Computed values

Q: What does PET-OMat-S (machine-learned potential) give for LaYCu2 [Fm-3m]?
A: The polycrystalline longitudinal elastic wave velocity vl is 3.710 km s⁻¹, the polycrystalline transverse sound velocity is 1.823 km s⁻¹ and the ΘD (elastic) is 215.1 K.